La2IrPd3Ga4 (P-4m2) by r²SCAN => free-carrier plasma frequency 4.21 eV, rms Fermi velocity ⟨v_F²⟩^(1/2) 4.53 ×10⁵ m/s, ρ0 × λ 13.4 ×10⁻¹⁶ Ω m², min. plasma freq. 2.76 eV, ωp,max 4.77 eV, resistivity × MFP along the best axis 10.4 ×10⁻¹⁶ Ω m²